First-principles data

We ran r2SCAN meta-GGA on NiMo₂ (I4/mcm) and found that its volume per atom is 14.0 Å3/atom.
We ran OFR2 on Rh₃CaGe₂ (P6/mmm) and found that its E_f is -0.70 eV per atom.
We ran PET-OMAD-S (machine-learned potential) on Al₅PdY (P4/mmm) (-1% [100] uniaxial strain) and found that its volume per atom is 17.9 Å3/atom.
When V₂WC (Cmcm) is calculated with r2SCAN meta-GGA, the D_calc is 10.93 g/cm^3, the average distance from each atom to its closest neighbor is 2.209 angstrom, the lattice parameter a is 3.025 angstrom, the lattice parameter b is 8.668 angstrom, the lattice parameter c is 6.899 angstrom and the mean distance d_avg of the 15 nearest atoms from the W site is 2.720 angstrom.
When CuNiCoNb (Pmmm) is calculated with PBEsol+SOC, the density of states within about 0.2 eV of the Fermi energy is 1.260 states/eV per atom.
We ran HSE06 hybrid DFT on strontium metaniobate (P-31m) (biaxially strained by -0.8% in the (0001) plane) (remark: doubtful) and found that its harmonic mean of the directional hole effective masses is 1.299 m0.
When cadmium metastannate (R32) is calculated with DFT (PBEsol) (remark: doubtful), the average ε∞ is 5.377 and the mean long-wavelength refractive index is 2.319.
When NiCoTa (Cmcm) is calculated with MACE-MPA-0 (machine-learned potential), the volume per atom is 13.1 Å3/atom.
When Al₄Co₂Mn (R-3m) is calculated with DFT-LDA (remark: doubtful: it includes the strain energy of another functional's geometry), the E_f is -0.43 eV per atom.
When Ga₄InAs₄Sb (Cm) is calculated with r2SCAN meta-GGA, the lattice parameter a is 13.73 angstrom, the lattice parameter b is 4.137 angstrom, the lattice parameter c is 10.14 angstrom, the D_calc is 5.407 g/cm^3, the average distance from each atom to its closest neighbor is 2.488 angstrom and the cell angle beta (conventional cell) is 119.6 degrees.
When Hg₅ZnS₂Te₄ (P3m1) is calculated with Stillinger-Weber (force field), the bulk modulus is 50 GPa.
We ran r2SCAN meta-GGA on Pd₃AuY₂ (P4mm) and found that its softest optical mode frequency at q = 0 (negative if unstable) is 52.77 cm⁻¹.